SiZr2GeO8 in Pmm2; DFT (PBEsol); computed band gap: 1.7 eV
HfSSe, 2D sheet; CHGNet 0.3.0 (machine-learned potential) (remark: without LO-TO splitting); highest zone-center phonon frequency: 271 cm-1
TiMoAl4 in Amm2; DFT (PBEsol); lattice constant a: 3.953 Å; lattice constant b: 3.847 Å; lattice constant c: 12.00 Å; density: 4.583 g/cm³; mean distance to the nearest neighbour: 2.663 Å; shortest distance from Al to its first shell of neighbours: 2.649 Å
HfTaSe2Te2, 2D sheet; DFT (PBEsol); density of states within about 0.2 eV of the Fermi level: 0.454 states/eV per atom